Compound & Case & Method & Remark & Result \\
\hline
gaseous CHF2 & name: difluoromethyl radical & B2GP-PLYP-D3(BJ)//ωB97X-D3(BJ) & not checked against measurements & vertical ionization energy 10.09 eV; anion vertical detachment energy 1.68 eV \\
gaseous BCl2(SMe) & name: dichloro(methanethiolato)borane & CCSD(T)//ωB97X-D3(BJ) & not checked against measurements & vertical ionization energy 9.99 eV; adiabatic ionization energy 9.64 eV; adiabatic electron affinity 0.15 eV; anion vertical detachment energy 1.60 eV \\
gaseous RuCp2 & name: bis(cyclopentadienyl)ruthenium & ωB97M-V//ωB97X-D3(BJ) & - & vertical ionization energy 7.31 eV \\
gaseous Hf(MeCp)2Me & name: methylbis(methylcyclopentadienyl)hafnium & ωB97M-V//ωB97X-D3(BJ) & not checked against measurements & vertical ionization energy 5.44 eV; adiabatic ionization energy 5.41 eV; adiabatic electron affinity 0.13 eV; anion vertical detachment energy 0.20 eV \\
gaseous CuCl(NH2) & name: amidochlorocopper & ωB97M-V//ωB97X-D3(BJ) & not checked against measurements; spin-contaminated; lacks the spin-orbit correction & vertical ionization energy 9.85 eV \\
gaseous Ta(O)H2 & name: dihydridooxotantalum & CCSD(T)//ωB97X-D3(BJ) & not checked against measurements & vertical ionization energy 8.39 eV; adiabatic ionization energy 8.07 eV; vertical electron affinity 1.05 eV \\
gaseous AlH3(OMe2) & name: (dimethyl ether)trihydridoaluminium & ωB97M-V//ωB97X-D3(BJ) & not checked against measurements & vertical ionization energy 9.93 eV; adiabatic ionization energy 8.70 eV \\
gaseous Te(NMe2)2 & name: bis(dimethylamido)tellurium & ωB97M-V//ωB97X-D3(BJ) & not checked against measurements & vertical ionization energy 7.93 eV; adiabatic ionization energy 7.13 eV; adiabatic electron affinity 0.40 eV; anion vertical detachment energy 1.77 eV \\
gaseous MoCp2Me & name: bis(cyclopentadienyl)(methyl)molybdenum & ωB97M-V//ωB97X-D3(BJ) & not checked against measurements & vertical ionization energy 5.95 eV; vertical electron affinity 0.42 eV; adiabatic electron affinity 0.65 eV; anion vertical detachment energy 0.80 eV \\
gaseous Mo(NtBu)H2 & name: (tert-butylimido)dihydridomolybdenum & PBE0-D3(BJ)//ωB97X-D3(BJ) & not checked against measurements & vertical ionization energy 8.21 eV; adiabatic ionization energy 6.73 eV; vertical electron affinity 0.61 eV; adiabatic electron affinity 1.04 eV; anion vertical detachment energy 1.69 eV \\
gaseous SnMe2(CF3) & name: dimethyl(trifluoromethyl)tin & PBE0-D3(BJ)//ωB97X-D3(BJ) & not checked against measurements & vertical ionization energy 8.07 eV; adiabatic ionization energy 7.10 eV; vertical electron affinity 1.54 eV; adiabatic electron affinity 2.22 eV; anion vertical detachment energy 2.69 eV \\
gaseous InMe(OSiMe3) & name: methyl(trimethylsiloxo)indium & r2SCAN-D4//ωB97X-D3(BJ) & not checked against measurements & vertical ionization energy 7.44 eV; adiabatic ionization energy 6.46 eV; vertical electron affinity 1.36 eV; adiabatic electron affinity 1.82 eV; anion vertical detachment energy 2.15 eV \\
gaseous SbH2(NEtMe) & name: (ethylmethylamido)dihydridoantimony & PBE0-D3(BJ)//ωB97X-D3(BJ) & not checked against measurements & vertical ionization energy 7.98 eV \\
gaseous TaF5(NHMe2) & name: (dimethylamine)pentafluorotantalum & PBE0-D3(BJ)//ωB97X-D3(BJ) & not checked against measurements & vertical ionization energy 11.58 eV; adiabatic ionization energy (the cation is in loosely held pieces) 8.99 eV; adiabatic electron affinity 0.32 eV; anion vertical detachment energy 1.09 eV \\
gaseous AlMe2I & name: iododimethylaluminium & r2SCAN-D4//ωB97X-D3(BJ) & this method's mean absolute error is over its lab check's limit & vertical ionization energy 8.99 eV \\
gaseous Ta(CF3)F4 & name: tetrafluoro(trifluoromethyl)tantalum & ωB97M-V//ωB97X-D3(BJ) & not checked against measurements & vertical ionization energy 12.08 eV; adiabatic ionization energy 9.88 eV; vertical electron affinity 0.82 eV; adiabatic electron affinity 1.85 eV; anion vertical detachment energy 3.16 eV \\